crystal  space group  system  theory  E_f [eV]
LaBi3S6  P2_1/m  neutral bismuth vacancy (V_Bi), bismuth chemical potential at its upper limit  r2SCAN+rVV10  3.15
CaTaO2N  Pmc2_1  neutral nitrogen vacancy (V_N), nitrogen chemical potential at its upper limit  r2SCAN  4.15
Ruddlesden-Popper Sr3Fe2O6  -  neutral oxygen vacancy (V_O), oxygen chemical potential at its upper limit  r2SCAN+U  4.16
rhombohedral PrAlO3  -  neutral oxygen vacancy (V_O), oxygen chemical potential at its upper limit  r2SCAN+rVV10  6.95
MgHgSe2  I-42d  neutral magnesium vacancy (V_Mg), magnesium chemical potential at its upper limit  r2SCAN  4.47
TiRh3Zn2  Cmmm  neutral zinc vacancy (V_Zn), zinc chemical potential at its upper limit  r2SCAN  2.61
Au4Ga3Sb3  P3m1  neutral Ga vacancy, Ga-rich  r2SCAN  -0.02
BaPdS2  Cmcm  neutral sulfur vacancy (V_S), sulfur chemical potential at its upper limit  r2SCAN  2.13